Computed values

Compound	System	Theory	Remark	Thermodynamically stable charge state for all Fermi levels in the In₀.₅Ga₀.₅As gap [e]
N on As's site with added H near the interface of Al2O3 on As-terminated In0.5Ga0.5As(001)	3.8 Å into the In0.5Ga0.5As from interface 1, the upper As-terminated (001) face of In0.5Ga0.5As against Al2O3	DFT-HSE06	one site in one model; shallow levels aren't counted	1